tetragonal zinc aluminum tin nitride ZnAl2SnN4 [#121] by LDA -> m_e* 0.22 m₀
tetragonal palladium germanide Pd2Ge [#129], -2.4% biaxial strain in the (001) plane by PET-MAD-S 1.6 (machine-learned potential) -> average volume per atom 15 Å³ per atom
monoclinic strontium superoxide [#10] by rev-vdW-DF2 -> DOS near E_F (about ±0.2 eV) 1.218 states/eV per atom
hexagonal Hf6ZnBi2 intermetallic [#189] by mBEEF -> DOS near E_F (about ±0.2 eV) 0.416 states/eV per atom
V4CuNi3 [Fmm2], +0.75% biaxial strain in the (001) plane by r²SCAN -> distance from copper to the furthest atom in its first coordination sphere 2.646 Å, out-of-plane strain normal to (001) -0.616 %
HfSe3 [Cmcm], +1% biaxial strain in the (010) plane, other dimensions held by HSE03 -> calculated E_g^dir 1.089 eV
orthorhombic Sn2GeC5 [#44] by SevenNet-l3i5 (machine-learned potential) (remark: doubtful: it relaxed to a cell whose proportions differ from the given one's by over 8%) -> average volume per atom 14 Å³ per atom
silver fluoride, sheet, -1% biaxial strain in its plane by HSE06 -> CBM depth below vacuum 5.4 eV
orthorhombic strontium copper oxide Sr2Cu3O5 [#65], +1% biaxial strain in the (010) plane by r²SCAN -> distance from strontium to the furthest atom in its first coordination sphere 2.643 Å, out-of-plane strain normal to (010) -0.700 %
orthorhombic scandium hafnium nitride Sc3HfN4 [#65], -3% uniaxial strain along [001] by optB88-vdW -> DOS near E_F (about ±0.2 eV) 0.144 states/eV per atom
orthorhombic Co5Zn3 intermetallic [#65] by MACE-MPA-0 (machine-learned potential) -> G_Hill 44.92 GPa, E_Hill 123.3 GPa, Poisson's ratio (Hill) 0.373, longitudinal acoustic velocity (polycrystalline average) 5.088 km/s, shear sound speed (polycrystalline) 2.289 km/s, Debye temperature Θ_D from the average sound velocity 336.8 K
cubic palladium monotelluride [#225] by optB88-vdW -> DOS near E_F (about ±0.2 eV) 0.656 states/eV per atom, average Fermi velocity 9.114 10⁵ m/s
Ba2GaSe [Cmcm], +3% shear strain between [100] and [001] by LDA -> DOS near E_F (about ±0.2 eV) 0.640 states/eV per atom
tetragonal LaY2O4I [#123], on the lattice of LaBi2O4I by r²SCAN -> average distance from each atom to its closest neighbor 2.427 Å, mean Y-site bond distance (CN = 4) 2.187 Å
hcp ruthenium, +1.6% biaxial strain in the (0001) plane by HSE06 -> calculated VBM–CBM gap 0.0 eV; vs experiment: unstrained Ru (hexagonal, P63/mmc): band gap = 0 eV (a metal, no gap)
trigonal tin hafnium molybdenum sulfide SnHfMoS6 [#156] by rev-vdW-DF2 -> average volume per atom 21 Å³ per atom